{"compound": "BaNdInO4", "space_group": "P21/c", "method": "r2SCAN", "remark": "4f levels left out", "calculated energy band gap [eV]": 3.37}
{"compound": "Gd3InO6", "space_group": "R-3, No. 148", "method": "r2SCAN", "calculated energy band gap [eV]": 3.88}
{"compound": "EuCuSeF", "space_group": "P4/nmm, No. 129", "method": "r2SCAN", "calculated energy band gap [eV]": 0.30}
{"compound": "CuRhGeS4", "space_group": "Imma, No. 74", "method": "r2SCAN", "calculated energy band gap [eV]": 0.66}
{"compound": "BiCrSnO6", "space_group": "P4_2nm, No. 102", "method": "r²SCAN+U", "calculated energy band gap [eV]": 0.67}
{"compound": "olivine-type CaYGaO4", "space_group": "Pnma", "method": "r2SCAN", "calculated energy band gap [eV]": 4.31}
{"compound": "Al2S3", "space_group": "R-3c, No. 167", "method": "r2SCAN", "calculated energy band gap [eV]": 2.88, "expt.": "Al2S3 (P61): band gap 4.1 eV"}
{"compound": "SrBe3O4", "space_group": "P-62c", "method": "r2SCAN", "calculated energy band gap [eV]": 4.65}
{"compound": "BaTbAgS3", "space_group": "C2/m, No. 12", "method": "r²SCAN+rVV10", "remark": "4f levels left out", "calculated energy band gap [eV]": 1.18}
{"compound": "Ga2SnGeS6", "space_group": "Fdd2", "method": "r²SCAN+rVV10", "calculated energy band gap [eV]": 1.51}
{"compound": "Mg2ScSbO6", "space_group": "R3", "method": "r2SCAN", "calculated energy band gap [eV]": 4.64}
{"compound": "As2Se5", "space_group": "Fdd2, No. 43", "method": "r²SCAN+rVV10", "calculated energy band gap [eV]": 1.80}
{"compound": "NiAs-type CoS", "space_group": "P63/mmc", "method": "r2SCAN", "calculated energy band gap [eV]": 0.00}
{"compound": "YAgOTe", "space_group": "P4/nmm", "method": "r2SCAN", "calculated energy band gap [eV]": 1.78}
{"compound": "CaTa2O6", "space_group": "Pm-3", "method": "r2SCAN", "calculated energy band gap [eV]": 3.00, "expt.": "CaTa2O6 (phase not stated): band gap 4.0 eV"}
{"compound": "tetragonal Sr3Ru2O7", "method": "r2SCAN", "calculated energy band gap [eV]": 0.00}
{"compound": "reedmergnerite (NaSi3BO8)", "method": "r2SCAN", "calculated energy band gap [eV]": 6.00}
{"compound": "CuGeSiP3", "space_group": "Cm, No. 8", "method": "r2SCAN", "calculated energy band gap [eV]": 0.00}
{"compound": "AuO", "space_group": "C2/c, No. 15", "method": "r2SCAN", "calculated energy band gap [eV]": 0.00}
{"compound": "double perovskite Sr2EuRuO6", "method": "r2SCAN", "calculated energy band gap [eV]": 0.45}
{"compound": "CsLiCl2", "space_group": "C2/c, No. 15", "method": "r²SCAN+rVV10", "calculated energy band gap [eV]": 5.94}
{"compound": "CsPt2Se3", "space_group": "R-3m, No. 166", "method": "r²SCAN+rVV10", "calculated energy band gap [eV]": 1.19}
{"compound": "Mo9Se11", "space_group": "P63/m", "method": "r2SCAN", "calculated energy band gap [eV]": 0.00}
{"compound": "SrLu2O4", "space_group": "Fd-3m, No. 227", "method": "r2SCAN", "calculated energy band gap [eV]": 3.76}
{"compound": "CaCu3Rh4O12", "space_group": "Im-3, No. 204", "method": "r2SCAN", "calculated energy band gap [eV]": 0.00}
{"compound": "Ba3CrO6", "space_group": "Cmc2_1, No. 36", "method": "r2SCAN", "calculated energy band gap [eV]": 0.94}
{"compound": "AlAsO4", "space_group": "I-4, No. 82", "method": "r2SCAN", "calculated energy band gap [eV]": 5.37}
{"compound": "Ba2NbVO6", "space_group": "I4/mmm, No. 139", "method": "r²SCAN+U", "calculated energy band gap [eV]": 0.54}
{"compound": "Sc4Zr3O12", "space_group": "P1", "method": "r2SCAN", "calculated energy band gap [eV]": 4.58}
{"compound": "PuRu2Si2", "space_group": "I4/mmm", "method": "r2SCAN", "calculated energy band gap [eV]": 0.00}
{"compound": "FeI2", "space_group": "C2/m, No. 12", "method": "r²SCAN+U+rVV10", "calculated energy band gap [eV]": 2.32}